Calculated properties

With PBEsol, we obtain for cubic intermetallic TaW (Pm-3m, No. 221) (remark: doubtful: it includes the strain energy of another functional's geometry) an energy relative to the P2/m structure of -44.65 meV/atom.

Calculations on L10 CoNi (P4/mmm, No. 123) with MEAM (force field) yield an energy relative to the P2/m structure of 1.26 meV/atom.

With PET-OMat-S (machine-learned potential), we obtain for cubic intermetallic Co3Ni (Pm-3m, No. 221) an energy relative to the P2/m structure of 8.95 meV/atom.

Calculations on RuRh (Pm-3m) with LDA (remark: doubtful: it includes the strain energy of another functional's geometry) yield an energy relative to the P2/m structure of 578.3 meV/atom.

With LDA, we obtain for orthorhombic GaAlN2 (gallium aluminum nitride) (Pna21, No. 33) (remark: doubtful: it includes the strain energy of another functional's geometry) an energy relative to the P2/m structure of -256.7 meV/atom.

With RPBE, we obtain for ZrTiN2 (P4/mmm) (remark: doubtful: it includes the strain energy of another functional's geometry) an energy relative to the P2/m structure of 18.49 meV/atom.

With LDA, we obtain for cubic CaTi2S4 (calcium titanium sulfide) (Fd-3m, No. 227) (remark: doubtful: it includes the strain energy of another functional's geometry) an energy relative to the P2/m structure of 237.8 meV/atom.

With LAK, we obtain for tetragonal TiNbN2 (titanium niobium nitride) (P4/mmm, No. 123) (remark: doubtful: it includes the strain energy of another functional's geometry) an energy relative to the P2/m structure of 24.14 meV/atom.